First-principles data

Formula  System  Theory  Remark  Result
OH-terminated amorphous Al2O3 (7.2 OH nm⁻²)  reaction [C2H3O2]* + Mo(CO)6 → [C2H3O2]Mo(CO)5* + CO at a full inhibitor layer of acetic acid (bound by AcOH + OH* → C2H3O2* + H2O; 5.4 per nm²), less one molecule per cell,, 1.11 nm² supercell  r²SCAN+rVV10  not checked against measurements; one patch of a glass that a learned potential made; the reference layer relaxed to a lower form; the slab has a lower form  apparent activation energy relative to the separated reactants 0.51 eV; Ea from the adsorbed state 1.25 eV; E(adsorbed products) − E(separated reactants) 0.11 eV; energy of the separated products relative to the separated reactants 0.04 eV
a-MgSiO3  reaction Mg-O + HF → Mg-F + H-O of one molecule with one Mg-O bond, at one 3.05 Å bond picked as typical, with the attacked Mg bonded to 5 O, and the leaving O to 2 Si at angles of 77° and 149° to the bond  r²SCAN on r²SCAN+rVV10 geometries  barely checked against measurements; a learned potential made the glass; other bonds change too; probably about 0.2 eV too low, to judge by coupled cluster on molecules; the search is unsure in glasses with a metal; the attacked bond doesn't fully break; counted from a lower form of the glass  reaction barrier measured from the free molecule and the empty glass 0.59 eV
pristine Ru(0001)  reaction [C7H5O]* + HfCp(NMe2)3 → NMe2* + [C7H5O]Hf(C5H5)(NMe2)2* (HfCp(NMe2)3 = (cyclopentadienyl)tris(dimethylamido)hafnium) at a full inhibitor layer of benzaldehyde (bound by benzaldehyde → C7H5O* + ½ H2; 2.5 per nm²), less one molecule per cell,, 1.57 nm² supercell  r²SCAN+rVV10  not checked against measurements; an unconfirmed saddle  apparent activation energy relative to the separated reactants 0.05 eV; Ea from the adsorbed state 1.24 eV
a-WO3 surface (4.1 OH nm⁻²) representing the native oxide of tungsten  reaction O-H* + HfCl4 → O-HfCl3* + HCl at a full inhibitor layer of (dimethylamino)trimethylsilane (bound by SiMe3(NMe2) + H* → SiC3H9* + C2H7N; 2.7 per nm²), less one molecule per cell,, 1.46 nm² supercell  ωB97M-V//r²SCAN+rVV10  not checked against measurements; from a constrained structure, not a true saddle; one patch of a glass that a learned potential made  apparent activation energy relative to the separated reactants 0.68 eV; Ea from the adsorbed state 1.95 eV; ΔE‡ shift of the TS level by the inhibitor (inhibited − uninhibited, best site on each) 1.39 eV
a-Si3N4 with 4.3 NH2/nm² and 4.3 NH/nm²  reaction [C4H7O2]* + Hf(NMe2)4 → NMe2* + [C4H7O2]Hf(NMe2)3 (Hf(NMe2)4 = tetrakis(dimethylamido)hafnium) at a full inhibitor layer of butanoic acid (bound by nPrCOOH + NH2* → C4H7O2* + NH3; 4.3 per nm²), 1.16 nm² supercell  HSE06-D3(BJ)//r²SCAN+rVV10  not checked against measurements; from a constrained structure, not a true saddle; its edge-sharing tetrahedra may be unusually reactive; one patch of a glass that a learned potential made; the slab has a lower form  apparent activation energy relative to the separated reactants 4.32 eV; Ea from the adsorbed state 5.09 eV
OH-terminated amorphous HfO2 (6.7 OH nm⁻²)  reaction O-H* + HfCl4 → O-HfCl3* + HCl at a full inhibitor layer of butylphosphonic acid (bound by BuPO3H2 + OH* → PC4H10O3* + H2O; 3.3 per nm²), less one molecule per cell,, 1.19 nm² supercell  rev-vdW-DF2//r²SCAN+rVV10  not checked against measurements; an unconfirmed saddle; one patch of a glass that a learned potential made  apparent activation energy relative to the separated reactants -1.23 eV; Ea from the adsorbed state 0.28 eV; ΔE‡ shift of the TS level by the inhibitor (inhibited − uninhibited, best site on each) 0.08 eV
OH-terminated amorphous TiO2 (4.1 OH nm⁻²)  reaction O-[C5H13O2Si]* + Hf(NMe2)4 → O-Hf(NMe2)3* + [C5H13O2Si]NMe2* (Hf(NMe2)4 = tetrakis(dimethylamido)hafnium) at a full inhibitor layer of trimethoxy(propyl)silane (bound by Si(nPr)(OMe)3 + H* → SiC5H13O2* + CH4O; 2.0 per nm²), less one molecule per cell,, 1.46 nm² supercell  optB88-vdW//r²SCAN+rVV10  not checked against measurements; an unconfirmed saddle; one patch of a glass that a learned potential made  apparent activation energy relative to the separated reactants 0.18 eV; Ea from the adsorbed state 1.45 eV
methylated silica glass (SiCOH) with equal numbers of methyl groups and Si atoms (simulation cell Si22C22O33H66)  reaction Si-O + NH3 → Si-NH2 + H-O of one molecule with one Si-O bond, attacked Si centre linked to 3 O and 1 C, at one 1.65 Å bond selected for a low-lying TS and product, leaving O shared by 2 Si at an angle of 128°  PBE0-D3(BJ) on r²SCAN+rVV10 geometries  barely checked against measurements; the glass is a bond-switching model; probably about 0.2 eV too low, to judge by coupled cluster on molecules  reaction barrier measured from the free molecule and the empty glass 0.95 eV; energy barrier relative to the most stable pre-reaction complex at the bond 1.14 eV
OH-terminated amorphous SiO2 (4.1 OH nm⁻²)  reaction O-H* + InMe3 → O-InMe2* + CH4 (InMe3 = trimethylindium) at a full inhibitor layer of (dimethylamino)trimethylsilane (bound by SiMe3(NMe2) + H* → SiC3H9* + C2H7N; 2.8 per nm²), less one molecule per cell,, 1.45 nm² supercell  ωB97M-V//r²SCAN+rVV10  not checked against measurements; one patch of a glass that a learned potential made; the slab has a lower form  apparent activation energy relative to the separated reactants 0.07 eV; Ea from the adsorbed state 0.81 eV; ΔE‡ shift of the TS level by the inhibitor (inhibited − uninhibited, best site on each) 0.48 eV; E(adsorbed products) − E(separated reactants) -1.76 eV; energy of the separated products relative to the separated reactants -1.55 eV
non-crystalline SiCN hydrogenated to 39 at.% H (cell formula Si36N22C28H54)  reaction Si-H + H2O → Si-OH + H2 of one molecule with one Si-H bond, one representative site: d(Si–H) = 1.5 Å, attacked Si neighbors 1 H + 1 N + 2 C, leaving H neighbors 1 Si  rev-vdW-DF2 on r²SCAN+rVV10 geometries  barely checked against measurements; the glass is a bond-switching model; probably about 0.2 eV too low, to judge by coupled cluster on molecules  reaction barrier measured from the free molecule and the empty glass 1.49 eV; energy barrier relative to the most stable pre-reaction complex at the bond 1.92 eV
Si32C16O48H32 model of organosilicate glass (SiCOH) in which one bridge in four is CH2  reaction Si-C + HCl → Si-Cl + H-C of one molecule with one Si-C bond, scissile bond of 1.87 Å chosen to give a low-energy transition structure, attacked Si center bearing 2 O and 2 C, departing C bearing 2 H and 2 Si, angled 109°, 110° and 111° from that bond  PBE0-D3(BJ) on r²SCAN+rVV10 geometries  barely checked against measurements; the glass is a bond-switching model; probably about 0.2 eV too low, to judge by coupled cluster on molecules  reaction barrier measured from the free molecule and the empty glass 1.27 eV; energy barrier relative to the most stable pre-reaction complex at the bond 1.77 eV
Cu2O(100) surface bearing 5.6 bridging OH groups per nm², representing the native oxide of copper  reaction O-H* + TiCl4 → O-TiCl3* + HCl, 1.43 nm² supercell  rev-vdW-DF2//r²SCAN+rVV10  r2SCAN+rVV10 missed its lab check on barriers  apparent activation energy relative to the separated reactants -0.41 eV
amorphous SiO2 containing one OH for every six silicon atoms (simulated as Si36O75H6)  reaction Si-O + HF → Si-F + H-O of one molecule with one Si-O bond, mean from a sample of 3 typical bonds  rev-vdW-DF2 on r²SCAN+rVV10 geometries  barely checked against measurements; the glass is a bond-switching model; probably about 0.2 eV too low, to judge by coupled cluster on molecules; at some sites the attacked bond doesn't fully break  reaction barrier measured from the free molecule and the empty glass 0.97 eV; energy barrier relative to the most stable pre-reaction complex at the bond 1.06 eV
bare (100) face of TiN  reaction [C2F3O2]* + Ru(EtCp)2 → EtCp* + [C2F3O2]Ru(EtCp)* (Ru(EtCp)2 = bis(ethylcyclopentadienyl)ruthenium) at a full inhibitor layer of CF3COOH (bound by CF3COOH → C2O2F3* + ½ H2; 5.6 per nm²), less one molecule per cell,, 1.78 nm² supercell  optB88-vdW//r²SCAN+rVV10  not checked against measurements; a lower path may exist; from a constrained structure, not a true saddle  apparent activation energy relative to the separated reactants 4.35 eV; Ea from the adsorbed state 5.24 eV
amorphous Si28B24N54C8H10 cell representing SiBCN with 8 at.% H  reaction B-C + H2 → B-H + H-C of one molecule with one B-C bond, lowest identified by screening such bonds  PBE0-D3(BJ) on r²SCAN+rVV10 geometries  barely checked against measurements; the glass is a bond-switching model; this glass's gap and easiest reactions may be those of defects; probably about 0.2 eV too low, to judge by coupled cluster on molecules  reaction barrier measured from the free molecule and the empty glass 0.30 eV
pristine Cu(111)  reaction Ru(dmbd)(CO)3 → Ru(dmbd)(CO)2* + CO* (Ru(dmbd)(CO)3 = tricarbonyl(2,3-dimethylbutadiene)ruthenium) at a full inhibitor layer of pyridine (bound by pyridine → C5H4N* + ½ H2; 4.7 per nm²), 1.48 nm² supercell  rev-vdW-DF2//r²SCAN+rVV10  not checked against measurements; from a constrained structure, not a true saddle  apparent activation energy relative to the separated reactants 3.05 eV; Ea from the adsorbed state 3.50 eV